Q: What does DFT-PBEsol give for substitutional Ag on the Cu site in BaYCuNiO<sub>5</sub> [P4mm, #99] (1 in 4)?
A: The average DOS within approximately ±0.4 eV of the Fermi level is 0.376 states/eV per atom, the spin polarization near E<sub>F</sub> is 9.11 %, the net spin magnetization integrated over the cell is 2.777 Bohr magnetons and the highest spin moment of any atom is 0.571 Bohr magnetons.

Q: What does hybrid DFT (HSE06) give for the (100) surface of beta-bismuth fluoride (9.8 Å film)?
A: The IP is 8.52 eV.